Computed values

With DFT (r2SCAN), we obtain for LaNiSi(110) surface (I4₁md, No. 109) (t_film = 4.4 Å) an E_surf of 1.2 J/m2.
With DFT (PBE), we obtain for Sc2TaNbO8 (P2) (remark: doubtful) a harmonic mean of the directional hole effective masses of 2.571 mₑ.